tetragonal La<sub>2</sub>MgBi<sub>2</sub> (space group I4/mmm, no. 139) by r2SCAN => density 7.27 g/cm^3, ΔE vs. competing phases 75 meV atom⁻¹, cohesive energy E<sub>c</sub> 3.80 eV/atom, electronic density of states at the Fermi level N(E<sub>F</sub>) 0.46 per eV per atom
Ti2PbC (space group P63/mmc) by r2SCAN+rVV10 => density 8.48 g/cm^3, ΔE vs. competing phases -38 meV atom⁻¹, cohesive energy E<sub>c</sub> 5.87 eV/atom, electronic density of states at the Fermi level N(E<sub>F</sub>) 0.50 per eV per atom [measured: density 8.55 g/cm³ (theoretical density from lattice parameters)]
α-caesium perrhenate (space group I4<sub>1</sub>/amd, no. 141) by r2SCAN => density 4.94 g/cm^3, ΔE vs. competing phases 10 meV atom⁻¹, cohesive energy E<sub>c</sub> 5.31 eV/atom [measured: CsReO4 (orthorhombic H0_4, Pnma): density 4.99 g/cm³]
rhombohedral RbNdO<sub>2</sub> (space group R-3m, no. 166) by r2SCAN => density 5.75 g/cm^3, ΔE vs. competing phases -109 meV atom⁻¹
tetragonal GdSb<sub>2</sub>O<sub>4</sub>I (space group P4/mmm, no. 123) by r2SCAN => density 6.96 g/cm^3, ΔE vs. competing phases 26 meV atom⁻¹, cohesive energy E<sub>c</sub> 4.73 eV/atom
scheelite-type lanthanum orthoarsenate by r2SCAN => density 5.77 g/cm^3, ΔE vs. competing phases 8 meV atom⁻¹, cohesive energy E<sub>c</sub> 5.63 eV/atom
orthorhombic Sc<sub>11</sub>Ni<sub>4</sub>Cu<sub>9</sub> (space group Cmmm, no. 65) by r2SCAN+rVV10 => density 5.60 g/cm^3, ΔE vs. competing phases 40 meV atom⁻¹, cohesive energy E<sub>c</sub> 4.58 eV/atom, electronic density of states at the Fermi level N(E<sub>F</sub>) 0.67 per eV per atom
monoclinic La<sub>2</sub>Ti<sub>2</sub>SiO<sub>9</sub> (space group C2/m, no. 12) by r2SCAN => density 5.18 g/cm^3, ΔE vs. competing phases -6 meV atom⁻¹, cohesive energy E<sub>c</sub> 6.91 eV/atom
hexagonal Sc<sub>4</sub>SbS<sub>3</sub> (space group P6<sub>3</sub>/mmc, no. 194) by r2SCAN => density 4.26 g/cm^3, ΔE vs. competing phases 33 meV atom⁻¹, cohesive energy E<sub>c</sub> 5.28 eV/atom, electronic density of states at the Fermi level N(E<sub>F</sub>) 0.55 per eV per atom
SrCuO2 (space group Cmcm) by r2SCAN+U => density 5.33 g/cm^3, ΔE vs. competing phases -8 meV atom⁻¹ [measured: density 5.32 g/cm³ (single crystal, X-ray density)]
Y7Ni4ScF32 (space group Cm) by r2SCAN+U => density 4.46 g/cm^3, ΔE vs. competing phases 53 meV atom⁻¹
triclinic Cu<sub>8</sub>Ga<sub>7</sub>ZrO<sub>16</sub> (space group P1, no. 1) by r2SCAN => density 5.79 g/cm^3, ΔE vs. competing phases 240 meV atom⁻¹, cohesive energy E<sub>c</sub> 4.62 eV/atom, electronic density of states at the Fermi level N(E<sub>F</sub>) 0.05 per eV per atom
ScNbP (space group Pnma) by r2SCAN => density 5.46 g/cm^3, ΔE vs. competing phases -33 meV atom⁻¹, cohesive energy E<sub>c</sub> 5.77 eV/atom, electronic density of states at the Fermi level N(E<sub>F</sub>) 0.42 per eV per atom
rhombohedral Zr<sub>3</sub>N<sub>2</sub> (space group R-3c, no. 167) by PBEsol => density 7.11 g/cm^3, ΔE vs. competing phases 31 meV atom⁻¹, electronic density of states at the Fermi level N(E<sub>F</sub>) 0.40 per eV per atom
rhombohedral Tb<sub>2</sub>Ir<sub>3</sub>Ga (space group R-3m, no. 166) by r2SCAN => density 14.97 g/cm^3, ΔE vs. competing phases 4 meV atom⁻¹, electronic density of states at the Fermi level N(E<sub>F</sub>) 0.48 per eV per atom
monoclinic Ni<sub>27</sub>Si<sub>36</sub>N (space group Cm, no. 8), no spin by r2SCAN => density 5.36 g/cm^3, cohesive energy E<sub>c</sub> 5.03 eV/atom, electronic density of states at the Fermi level N(E<sub>F</sub>) 0.271 per eV per atom
orthorhombic La<sub>2</sub>BiCuS<sub>5</sub> (space group Pnma, no. 62) by r2SCAN => density 5.73 g/cm^3, ΔE vs. competing phases -8 meV atom⁻¹, cohesive energy E<sub>c</sub> 4.79 eV/atom
triclinic ordered CaHf<sub>0.0625</sub>Zr<sub>0.9375</sub>O<sub>3</sub> (space group P-1, no. 2) by r2SCAN0 => density 4.82 g/cm^3, ΔE vs. competing phases 0 meV atom⁻¹
chromium gallium carbide MAX phase (space group P6<sub>3</sub>/mmc, no. 194) by LDA => density 7.37 g/cm^3, ΔE vs. competing phases -13 meV atom⁻¹, electronic density of states at the Fermi level N(E<sub>F</sub>) 0.76 per eV per atom [measured: density 6.81 g/cm³ (theoretical density from lattice parameters)]
rock-salt calcium monoselenide (space group Fm-3m, no. 225) by r2SCAN => density 3.78 g/cm^3, ΔE vs. competing phases -388 meV atom⁻¹, cohesive energy E<sub>c</sub> 4.63 eV/atom [measured: density 3.82 g/cm³, cohesive energy 191 kcal/mol (298 K)]
tetragonal LaBiSb (space group P4/nmm, no. 129) by r2SCAN+rVV10 => density 8.23 g/cm^3, cohesive energy E<sub>c</sub> 4.01 eV/atom, electronic density of states at the Fermi level N(E<sub>F</sub>) 0.639 per eV per atom
tetragonal YGa<sub>11</sub>Al<sub>4</sub>P<sub>16</sub> (space group I-42m, no. 121), no spin by r2SCANh => density 3.63 g/cm^3
Ba4Cu (space group Cmce) by r2SCAN => density 3.67 g/cm^3, cohesive energy E<sub>c</sub> 2.40 eV/atom, electronic density of states at the Fermi level N(E<sub>F</sub>) 0.82 per eV per atom
rhombohedral CaAg<sub>6</sub>Sn<sub>2</sub> (space group R-3m, no. 166) by r2SCAN+rVV10 => density 7.82 g/cm^3, cohesive energy E<sub>c</sub> 3.12 eV/atom, electronic density of states at the Fermi level N(E<sub>F</sub>) 0.389 per eV per atom